Simulation summary

With r2SCAN with HSE06 band edges, we obtain for a Pt₃Si/3C-SiC(110) Schottky contact (remark: this method failed its lab check) an electron barrier of 0.56 eV and a hole barrier of 1.67 eV.
Calculations on the ruthenium(101̄0)/1L-WSe₂ contact with r2SCAN+rVV10 with HSE06 band edges (remark: this method failed a lab check: a barrier's change between two contacts, against spectra) yield an electron barrier of 0.859 eV and a hole barrier of 0.89 eV.
With r2SCAN with HSE06 band edges, we obtain for a hafnium digermanide/3C-SiC(110) Schottky contact (remark: this method failed its lab check) an electron barrier of 0.69 eV and a hole barrier of 1.53 eV.
With r2SCAN with HSE06 band edges, we obtain for a Ti₂AlC/germanium(100) Schottky contact (remark: this method failed its lab check) an electron barrier of 0.42 eV and a hole barrier of 0.23 eV.
With r2SCAN with HSE06 band edges, we obtain for VIr3 on 3C-SiC(110) (remark: this method failed its lab check) an electron barrier of 0.65 eV and a hole barrier of 1.57 eV.
With r2SCAN with HSE06 band edges, we obtain for a VNi₂/β-Ga₂O₃(100) Schottky contact (remark: this method failed its lab check) an electron barrier of 0.31 eV and a hole barrier of 3.88 eV.
With r2SCAN+rVV10 with HSE06 band edges, we obtain for Fm-3m Rh(100) on P-4m2 AlInAs2(001) [zincblende (100)] (remark: this method failed a lab check: a barrier's change between two metals on one substrate) an electron barrier of 0.57 eV and a hole barrier of 0.82 eV.
With r2SCAN+rVV10 with HSE06 band edges, we obtain for B2 TmTl(100)/cubic magnesium aluminate (100) (remark: this method failed a lab check: a barrier's change between two metals on one substrate; 4f levels left out) an electron barrier of 2.41 eV and a hole barrier of 4.86 eV.
Calculations on an YGa/zinc telluride (001) Schottky contact with r2SCAN with HSE06 band edges (remark: this method failed its lab check) yield an electron barrier of 1.12 eV and a hole barrier of 0.84 eV.
With r2SCAN with HSE06 band edges, we obtain for Pd2Si on H-terminated diamond(111) (remark: this method failed its lab check) an electron barrier of 4.72 eV and a hole barrier of 0.58 eV.
With r2SCAN with hybrid band edges, we obtain for the Al₀.₈Y₀.₂O₁.₅/gallium arsenide heterojunction (remark: a learned potential made the glass; this method failed its lab check) an electron barrier of 2.102 eV and a hole barrier of 3.559 eV.
With r2SCAN with HSE06 band edges, we obtain for a beryllium/AlGaAs₂(110) Schottky contact (remark: this method failed a lab check: a barrier's change between two contacts on one III–V crystal; this method failed a lab check: a barrier's change between two nitrides or other such compounds on Si or Ge) an electron barrier of 0.64 eV and a hole barrier of 1.10 eV.
With r2SCAN+rVV10 with HSE06 band edges, we obtain for tetragonal tin(100)/cubic magnesium aluminate (110) (remark: this method failed a lab check: a barrier's change between two metals on one substrate) an electron barrier of 3.44 eV and a hole barrier of 3.83 eV.
Calculations on thallium(0001)/zirconia(1̄11) (baddeleyite structure) with r2SCAN+rVV10 with HSE06 band edges yield an electron barrier of 1.07 eV.
Calculations on 3C-Ag(100)/cubic barium selenide (100) with r2SCAN+rVV10 with HSE06 band edges (remark: this method failed a lab check: a barrier's change between two metals on one substrate) yield an electron barrier of 0.61 eV and a hole barrier of 2.06 eV.
With r2SCAN+rVV10 with HSE06 band edges, we obtain for the magnesium(101̄0)/1L-MoSSe (Se side down) contact (remark: this method failed a lab check: a barrier's change between two contacts, against spectra) an electron barrier of 0.567 eV and a hole barrier of 1.381 eV.
Calculations on a Zr₅Ge₃/silicon(110) Schottky contact with r2SCAN with HSE06 band edges yield an electron barrier of 0.16 eV and a hole barrier of 0.96 eV.
With r2SCAN+rVV10 with HSE06 band edges, we obtain for antimony(0001)/alumina(112̄0) (corundum structure) an electron barrier of 3.35 eV.
With r2SCAN with hybrid band edges, we obtain for the Hf₀.₇Ca₀.₃O₁.₇/4H-SiC heterojunction (remark: a learned potential made the glass; this method failed a lab check: barrier for electrons) an electron barrier of 0.798 eV.
Calculations on rhodium(111)/beryllium aluminate (101) (olivine structure) with r2SCAN+rVV10 with HSE06 band edges yield an electron barrier of 4.87 eV.
Calculations on C49-TiSi2 on O-terminated diamond(001) with r2SCAN with HSE06 band edges (remark: this method failed its lab check) yield an electron barrier of 3.09 eV and a hole barrier of 2.21 eV.
With r2SCAN+rVV10 with HSE06 band edges, we obtain for I4/mcm Mo2B(001) on I-42d SiO2(001) (remark: this method failed a lab check: a barrier's change between two metals on one substrate) an electron barrier of 3.14 eV and a hole barrier of 4.69 eV.
Calculations on a PdSn/gallium phosphide (100) Schottky contact with r2SCAN with HSE06 band edges (remark: this method failed its lab check) yield an electron barrier of 1.29 eV and a hole barrier of 0.94 eV.
Calculations on a dimolybdenum boride/AlGaN₂(0001) Schottky contact with r2SCAN with HSE06 band edges (remark: this method failed its lab check) yield an electron barrier of 1.28 eV and a hole barrier of 2.90 eV.